Simulation summary

## ZrAuCu (space group P-6m2)
PBEsol results
electronic DOS in a window of about ±0.2 eV centered on the Fermi energy: 0.609 states/eV per atom
Fermi velocity averaged over the Fermi surface: 4.931 10⁵ m/s
VRH shear modulus G: 54.30 GPa
E_VRH: 145.4 GPa
single-crystal elastic constant C11: 258.5 GPa
single-crystal elastic constant C12: 141.9 GPa